DFT results

HSE06 run on orthorhombic PbZrO3 (Pbam), ruthenium interstitial (Ru(i)) finished: closest ruthenium–oxygen distance, charge state +5 = 1.88 Å, closest ruthenium–oxygen distance, charge state +4 = 1.88 Å, closest ruthenium–oxygen distance, charge state +3 = 2.01 Å, closest ruthenium–oxygen distance, charge state +2 = 2.12 Å, closest ruthenium–oxygen distance, charge state +1 = 2.14 Å, closest ruthenium–oxygen distance, charge state 0 = 2.14 Å
DD-RSH-CAM run on rutile GeO2, ruthenium atom occupying a germanium lattice site (Ru(Ge)) finished: closest ruthenium–oxygen distance, charge state -1 = 1.99 Å, off-center distance of the Ru dopant, charge state -1 = 0.00 Å